Computed values

Calculations on RbNaBi₂Ti₄O₁₂ [#38] with mBEEF (remark: doubtful: it includes the strain energy of another functional's geometry) yield a formation enthalpy of -2.64 eV per atom.
With r2SCAN, we obtain for Lu₄CGa₂ [#139] a formation enthalpy of -0.57 eV per atom.
Calculations on TiW₂AlC₂ [#194] with SCAN+rVV10 (remark: doubtful: it includes the strain energy of another functional's geometry) yield a formation enthalpy of -0.42 eV per atom.
Calculations on Ba₂Au₂Te₂Se [#12] with PBEsol+D3 (remark: doubtful: it includes the strain energy of another functional's geometry) yield a formation enthalpy of -0.96 eV per atom.
With SCAN+rVV10, we obtain for Ca₄N₂ClI [#166] (remark: doubtful: it includes the strain energy of another functional's geometry) a formation enthalpy of -1.69 eV per atom.
With SevenNet-l3i5+D3(BJ) (machine-learned potential), we obtain for C₂₄Cl₁₆N₂ [#14] a formation enthalpy of -0.04 eV per atom.
Calculations on WGaF₆ [#216] with r2SCAN yield a formation enthalpy of -2.37 eV per atom.
Calculations on MgHgZn₂S₄ [#121] with PBEsol yield a formation enthalpy of -0.79 eV per atom.
Calculations on Sc2Bi4O9 [C2/m] with r2SCAN yield a formation enthalpy of -2.01 eV per atom.
Calculations on Hf₅AgIn₄ [#123] with LDA (remark: doubtful: it includes the strain energy of another functional's geometry) yield a formation enthalpy of -0.19 eV per atom.
With r2SCAN+rVV10, we obtain for Al₂B₂N₃P [#160] a formation enthalpy of -0.75 eV per atom.
Calculations on SbSO [#139] with HSE06 (remark: doubtful: it includes the strain energy of another functional's geometry) yield a formation enthalpy of -0.63 eV per atom.